[r²SCAN+U] PdV2O6 (space group P-1): formation energy = -1.91 eV atom⁻¹
[r²SCAN] Fe5Cu4 (space group I4/mmm): bulk elastic modulus = 157 GPa
[r²SCAN+DMFT at 600 K with a fixed double counting] FeIr (space group Pm-3m): relative change in resistivity for a tenfold reduction in the assumed scattering rate = 19 %, paramagnetic PF (DMFT, 600 K) = 0.0 μW/(cm K²), electronic thermal conductivity κe in the paramagnetic state at 600 K from DMFT = 24.9 W m-1 K-1
[r²SCAN] TaNi4Al3 (space group Im-3m): formation energy = -0.48 eV atom⁻¹
[G0W0@r²SCAN] Ag2HgGeSeS3 (space group Cm): Nv*K* (holes, G_0W_0) = 2.4, G₀W₀ quasiparticle hole mass in the direction of smallest mass = 0.39 m_0, one-shot GW effective mass of holes in the heaviest direction = 5.18 m_0, assured G₀W₀ valence-band complexity factor = 2.0, assured hole density-of-states effective mass (G0W0) = 1.17 m_0
[r²SCAN] Cd2SnO4 (space group Pbam), (110) surface plane: E_surf = 1.34 J m⁻²
[Kwant, on bands from HSE06 with spin-orbit coupling] Rb5CuO2S (space group P4/mmm) (remark: or more): area-specific tunnel resistance at V = 0 = 5 log₁₀ of Ω cm²
[r²SCAN] Y4AlN3 (space group P63/mmc): current spin polarisation (positive for majority spin) = 0.00 %, ωp,min over all directions = 1.03 eV, ωp (maximum over directions) = 4.17 eV, ρλ = 23.7 10⁻¹⁶ Ω m², resistivity times electron mean free path along the axis where the product is smallest = 16.4 10⁻¹⁶ Ω m², ρλ figure of merit along the least favorable axis = 220.3 10⁻¹⁶ Ω m²
[AMSET without the carriers' screening of phonons (r²SCAN's bands fitted to HSE06's, with spin-orbit coupling)] Be5Te3Se2 (space group C2), temperature: 600, bands: hse06, carriers: holes, doping: 19: μh (AMSET, 600 K) = 65 cm²/Vs, second-best-axis μp at 600 K computed with AMSET = 63 cm²/Vs, POP share of the total hole scattering rate at 600 K (pure crystal) = 88 %, inverse hole lifetime due to polar phonons in the impurity-free crystal at 600 K = 41.6 per ps, AMSET-calculated mobility at 600 K for a hole concentration of 10¹⁹ cm⁻³ = 38 cm²/Vs, p-type conductivity at p = 10¹⁹ cm⁻³ and 600 K (AMSET) = 60 S/cm
[r²SCAN] LaNd3Ga4O12 (space group Pm): formation energy = -2.94 eV atom⁻¹
[r²SCAN] Ti2Pt (space group I4/mmm): r²SCAN fraction of the positive part of CTE(300 K) compensated by modes with γi < 0 = 0.00 %, αV/3 at 300 K (r2SCAN, full QHA) = 10.6 ppm/K, absolute deviation of the average CLTE at 300 K from 21 × 10⁻⁶/K, calculated with r²SCAN = 11.0 ppm/K
[r²SCAN] ZrTa2N (space group P4/nmm), (001) surface plane: E_surf = 1.90 J m⁻²